Calculated properties

Q: What does r²SCAN+rVV10 with HSE06 band edges give for a vanadium-on-Mg substitution in ordered Mg0.75Cd0.25Te in P-43m (an ordered alloy, in the growth that favours it most, with chemical potentials relative to the elements of -0.25 eV for V and -1.02 eV for Mg) (remark: not checked against measurements)?
A: The ΔE_f(q = +1) with the Fermi energy at the VBM is -0.10 eV, the ΔE_f(q = 0) with the Fermi energy at the VBM is 1.16 eV, the ΔE_f(q = -1) with the Fermi energy at the VBM is 4.01 eV and the formation energy with the Fermi level at midgap is 1.16 eV.

Q: What does r²SCAN with HSE06 band edges + a polaron self-interaction correction give for Ca_Ge in rutile germanium dioxide (in the growth that favours it most, with chemical potentials relative to the elements of -6.25 eV for Ca and -3.25 eV for Ge) (remark: not checked against measurements)?
A: The ΔE_f(q = -1) with the Fermi energy at the VBM is 7.12 eV.